Simulation summary

OFR2 predicts that MnO8Rh2Se (P2/m, no. 10) (remark: doubtful: it includes the strain energy of another functional's geometry) has a formation energy from the elements of -1.04 eV atom⁻¹.
HSE06+D3(BJ) gives SbBiTe3 (C2/m) (remark: doubtful: it includes the strain energy of another functional's geometry) a formation energy from the elements of -0.14 eV atom⁻¹.
MACE-MPA-0 (machine-learned potential) gives Rb2ReCl6 (Fm-3m) a formation energy from the elements of -1.44 eV atom⁻¹.
PET-MAD-S 1.6 (machine-learned potential) gives Ag3Ga2Se6Y (I-4, no. 82) a formation energy from the elements of -0.76 eV atom⁻¹.
HSE06 hybrid DFT predicts that AlCaIrTi (P4/nmm, no. 129) (remark: doubtful: it includes the strain energy of another functional's geometry) has a formation energy from the elements of -0.41 eV atom⁻¹.
DFT-LDA gives CrTa4NbB6 (P2/m) (remark: doubtful: it includes the strain energy of another functional's geometry) a formation energy from the elements of -0.49 eV atom⁻¹.
MS-PBEl gives Au2InSn4 (R-3m, no. 166) (remark: doubtful: it includes the strain energy of another functional's geometry) a formation energy from the elements of -0.15 eV atom⁻¹.
HSE06 hybrid DFT gives SnAsTe3 (P21/m) (remark: doubtful: it includes the strain energy of another functional's geometry) a formation energy from the elements of -0.06 eV atom⁻¹.
r2SCAN+rVV10 predicts that Cu4Pb5Y2 (I4/mmm, no. 139) has a formation energy from the elements of -0.15 eV atom⁻¹.
BEEF-vdW predicts that P2SiZr6 (P-62m, no. 189) has a formation energy from the elements of -0.95 eV atom⁻¹.
r2SCAN-L gives AgAuNiSb (P3m1, no. 156) a formation energy from the elements of 0.21 eV atom⁻¹.
r2SCAN meta-GGA predicts that La2PdAgO6 (R-3) has a formation energy from the elements of -2.10 eV atom⁻¹.